DFT (PBEsol) gives TlInZnSiTe4 [I222] (remark: doubtful: the cell and its end members may not have kept one structure) an excess enthalpy over a mechanical mixture of I-42m Tl2ZnSiTe4 and I-42m In2ZnSiTe4 of 1.730 meV/atom.